| Formula | Space group | Case | Functional | Remark | Average DOS within approximately ±0.4 eV of the Fermi level [states/eV per atom] |
|---|---|---|---|---|---|
| omega-phase titanium | - | neutral O$_{\mathrm{i}}$ defect, 36-atom cell | r²SCAN | - | 0.902 |
| NbTa$_{3}$Hf$_{2}$C$_{6}$ | P2/m, monoclinic | Pb$_{\mathrm{Ta}}$ defect (site 1 of 2), 1 in 6 | r2SCAN+rVV10 | - | 0.257 |
| AgScGe | P-62m, hexagonal | As$_{\mathrm{Ge}}$ defect (next to 3 Ag and 6 Sc), 1 in 9 | GGA-PBE | - | 0.283 |
| Ge$_{3}$Si$_{2}$C | Imm2, orthorhombic | Bi$_{\mathrm{Ge}}$ defect (next to 2 C), 16.7% Bi | DFT-LDA | - | 0.165 |
| InAl$_{3}$Sb$_{4}$ | Pm-3m, cubic | - | GGA-PBE | doubtful | 0.512 |
| cuprostibite (dicopper antimonide) | - | neutral V$_{\mathrm{Cu}}$ defect (12-fold site), 24-atom cell | GGA-PBEsol | - | 0.327 |
| cesium superoxide | I4/mmm, tetragonal | under -2% of biaxial strain in the (001) plane | DFT-LDA | - | 1.398 |
| Zr$_{3}$C$_{2}$ | R-3c, rhombohedral | N$_{\mathrm{C}}$ defect, 6.25% N | vdW-DF-cx | - | 0.624 |
| NbMoSe4 | P-6m2 | Te substituting for Se (next to 3 Nb), 1 in 16 | r2SCAN+rVV10 | - | 0.377 |
| TaSiC2 | P3m1 | P substituting for C (site 5 of 6), 1 in 18 | GGA-PBEsol | - | 0.333 |
| W4Ge3Si5 | Cm | - | GGA-PBEsol | - | 0.177 |
| ScTaAlGaSi2 | C2 | - | GGA-PBEsol | - | 0.642 |